{"formula": "gold(III) chloride", "sg": "P2_1/c", "case": "at 8 GPa", "xc": "GLLB-SC", "CBM effective mass [mₑ]": 1.47}
{"formula": "Mg4PbSiO8", "sg": "P3m1", "xc": "DFT (r2SCAN)", "CBM effective mass [mₑ]": 0.49}